Na8Sn4O11 in P1, no. 1 by DFT-r2SCAN => bulk modulus B 78 GPa
Heusler YPd2Sn by DFT-r2SCAN => bulk modulus B 118 GPa
KInTe2 in I4/mcm, no. 140 by r2SCAN+rVV10 => bulk modulus B 22 GPa
LiHTeO4 in Pc by r2SCAN+D4 => bulk modulus B 49 GPa
MnAs2O4 in C2, no. 5 by r2SCAN+U => bulk modulus B 24 GPa
HoPt in Pnma, no. 62 by DFT-r2SCAN => bulk modulus B 117 GPa
KMnS2 in I-42d by DFT-r2SCAN => bulk modulus B 34 GPa
CaY2Al6 in I41/amd by DFT-r2SCAN => bulk modulus B 77 GPa
Fe3Pd2Au in C2/m, no. 12 by DFT-r2SCAN => bulk modulus B 164 GPa
La2NiHfO6 in P21/c, no. 14 by r2SCAN+U+rVV10 => bulk modulus B 167 GPa
K4P2O6·4H2O in Cc, no. 9 by DFT-r2SCAN => bulk modulus B 34 GPa
MgMn6Si6 in P6/mmm, no. 191 by DFT-r2SCAN => bulk modulus B 152 GPa
Fe3Pt5Al in C2, no. 5 by DFT-r2SCAN => bulk modulus B 213 GPa
ScPt5Si in P4/mmm, no. 123 by DFT-r2SCAN => bulk modulus B 223 GPa
PbBi2S4 in R-3m by r2SCAN+rVV10 => bulk modulus B 39 GPa; vs experiment: PbBi2S4 (galenobismutite, Pnma): bulk modulus = 43.9 GPa (single crystal, single-crystal X-ray diffraction)
Cs3Mo2O8 in C2/c, no. 15 by r2SCAN+U => bulk modulus B 24 GPa
TlBO2 (thallium metaborate) in P41, no. 76 by r2SCAN+rVV10 => bulk modulus B 27 GPa
Zr3Sb4 in I-43d, no. 220 by r2SCAN+rVV10 => bulk modulus B 97 GPa
Cu4Si5O12 in I-4, no. 82 by DFT-r2SCAN => bulk modulus B 24 GPa
Ti3SnO8 in Cmmm, no. 65 by r2SCAN+U => bulk modulus B 227 GPa
Ba2SrZrW2O5N4 in Cc, no. 9 by r2SCAN+rVV10 => bulk modulus B 137 GPa
CdZn2Sn3N6 in Pc by r2SCAN+rVV10 => bulk modulus B 148 GPa
TiVGaC in P63mc, no. 186 by DFT-r2SCAN => bulk modulus B 172 GPa
Ac4GaN5 in Cmc21, no. 36 by r2SCAN+rVV10 => bulk modulus B 97 GPa
Cr9S14 in P6/m, no. 175 by DFT-r2SCAN => bulk modulus B 33 GPa
Na3Li3Sb2 in P-4m2, no. 115 by r2SCAN+rVV10 => bulk modulus B 29 GPa
Li3Ag5Cd8In8S24 in P2, no. 3 by DFT-r2SCAN => bulk modulus B 52 GPa
CoSn8 in P-62m, no. 189 by r2SCAN+rVV10 => bulk modulus B 55 GPa
PaHfC2 in R-3m, no. 166 by DFT-r2SCAN => bulk modulus B 215 GPa
Zr2FeCo5B2 in P4/mbm, no. 127 by DFT-r2SCAN => bulk modulus B 207 GPa
Ta6CN2 in P-31m by DFT-r2SCAN => bulk modulus B 296 GPa
Ba4Ag3Si20 in P-43n, no. 218 by DFT-r2SCAN => bulk modulus B 77 GPa